crystal  symmetry  method  result
Li4NH  I41/a  hybrid DFT (HSE06)  computed direct gap Eg^dir 3.41 eV
(10-13) NpPt3 surface  P63/mmc  DFT (PBEsol)  work function 4.18 eV
NiCu4Al  P-6  DFT (r2SCAN)  density 8.11 g/cm3; energy above the lowest-energy combination of other phases 57 meV per atom; atomization energy per atom 4.14 eV per atom; DOS(EF) 0.35 per eV per atom
chalcopyrite ZnSiP2  I-42d  hybrid DFT (HSE06)  mean atomic volume 19.1 Å³ per atom
Gd2Mo3O12  P213  DFT (r2SCAN)  bulk modulus K 29 GPa
Li2Hf6Os5Cu2Sb6  C2  hybrid DFT (HSE06)  computed band gap 0.76 eV
(001) MgUHf22O24N16 surface  Pm  DFT (r2SCAN)  surface energy 1.31 J/m²
(100) Ti3O3N2 surface  Cmcm  DFT (r2SCAN)  surface energy 1.06 J/m²
Ba4Al6O12(O2)  R3m  DFT (r2SCAN)  bulk modulus K 78 GPa
NbWB  Cmcm  DFT (r2SCAN)  density 12.33 g/cm3; energy above the lowest-energy combination of other phases 18 meV per atom; atomization energy per atom 7.42 eV per atom; DOS(EF) 0.30 per eV per atom
Mn8Si3Sb3  Fmm2  DFT (r2SCAN)  mean atomic volume 16.6 Å³ per atom
ZnSe2  P42/m  hybrid DFT (HSE06)  computed band gap 1.59 eV